DFT results

pristine bixbyite-type In2O3(111), F atom (bonded to 2 In of the surface; F-surface In 2.20 to 2.24 Å; one of 2 alike) of reacted NF3 (split into NO (with O from the slab, on O) and 3 × F (on In)), surface concentration Γ = 0.56 nm⁻² by r²SCAN ΔSCF on r²SCAN+rVV10 geometries (remark: its lab check passed, but had no case like this; other products may be lower) => core-level F 1s binding energy (from the vacuum level of the adsorbate-free surface, calibrated to one measured line) 688.94 eV
clean W(110) surface, F atom (in CF; bonded to C) of reacted CF3 (split into CF (on W) and 2 × F (on W)), surface concentration Γ = 0.88 nm⁻² by r²SCAN ΔSCF on r²SCAN+rVV10 geometries (remark: its lab check passed, but had no case like this; other products may be lower) => core-level F 1s binding energy (from the Fermi level, calibrated to one measured line) 685.08 eV
clean, distorted cubic TaN(100) surface, F atom (bonded to Ta of the surface) of adsorbed atomic F, surface concentration Γ = 0.65 nm⁻² by PBEsol ΔSCF on r²SCAN+rVV10 geometries (remark: its lab check passed, but had no case like this; the thin slab distorts; the surface is metastable, as it has a lower form; the slab is probably too thin, so it may be 0.4 eV off) => core-level F 1s binding energy (from the Fermi level, calibrated to one measured line) 684.31 eV
amorphous Al2O3 bearing 7.2 fluorine atoms per square nanometer, F atom (bonded to 2 Al of the surface; F-surface Al 1.75 to 1.78 Å) of reacted F2 (split into 2 × F (on Al)), surface concentration Γ = 0.90 nm⁻² by r²SCAN ΔSCF on r²SCAN+rVV10 geometries (remark: its lab check passed, but had no case like this; one small patch, and a learned potential made the glass; the surface is metastable, as it has a lower form; other products may be lower) => core-level F 1s binding energy (from the vacuum level of the adsorbate-free surface, calibrated to one measured line) 695.09 eV
GaN(10-10), with one F on each top Ga and one H on each top N, surface F atom (bonded to Ga, and to Hf of the adsorbate; 0.2 Å above the adsorbate-free surface's top heavy atom; one of 2 alike) beside reacted Hf(NMe2)4 (turned into C8H25HfN4 (with H from the slab, on F)), surface concentration Γ = 1.01 nm⁻² by r²SCAN ΔSCF on r²SCAN+rVV10 geometries (remark: its lab check passed, but had no case like this; other products may be lower) => core-level F 1s binding energy (from the vacuum level of the adsorbate-free surface, calibrated to one measured line) 691.88 eV
bare β-Ga2O3 (010) surface, F atom (in C4F5; bonded to C; F-C 1.30 Å) of reacted hexafluorobutadiene (split into F (on Ga) and C4F5 (on Ga and O)), surface concentration Γ = 0.73 nm⁻² by HSE06 ΔSCF on r²SCAN+rVV10 geometries (remark: its lab check passed, but had no case like this; the surface is metastable, as it has a lower form; other products may be lower) => core-level F 1s binding energy (from the vacuum level of the adsorbate-free surface, calibrated to one measured line) 693.37 eV
clean Mo(110) surface, F atom (bonded to Ti) of intact adsorbed TiF4, surface concentration Γ = 0.89 nm⁻² by RPBE ΔSCF on r²SCAN+rVV10 geometries (remark: its lab check passed, but had no case like this) => core-level F 1s binding energy (from the Fermi level, calibrated to one measured line) 684.05 eV
fluorinated wurtzite ZnO(10-10) slab, 11.9 F per nm², F atom (in FXe; bonded to Xe) of reacted XeF2 (split into FXe (on O) and F (on Zn)), surface concentration Γ = 0.75 nm⁻² by HSE06 ΔSCF on r²SCAN+rVV10 geometries (remark: its lab check passed, but had no case like this; the surface is metastable, as it has a lower form; other products may be lower; less sure, as electrons probably drifted into a level that the hole pulls down) => core-level F 1s binding energy (from the vacuum level of the adsorbate-free surface, calibrated to one measured line) 690.12 eV
AlN(10-10) with one NH2 on each surface Al atom and one H on each surface N atom, F atom (bonded to Al of the surface; accepting an H bond from N) of reacted WF6 (split into F5H2NW (with NH2 from the slab, on N) and F (on Al)), surface concentration Γ = 1.08 nm⁻² by PBEsol ΔSCF on r²SCAN+rVV10 geometries (remark: its lab check passed, but had no case like this; other products may be lower) => core-level F 1s binding energy (from the vacuum level of the adsorbate-free surface, calibrated to one measured line) 688.96 eV